Calculated properties

Formula & Symmetry & Theory & E_ads^RPA(CO) [eV] \\
\hline
Pt₅ZnAl₂(111) surface & #65 & RPA, on RPBE's structures & -1.45 \\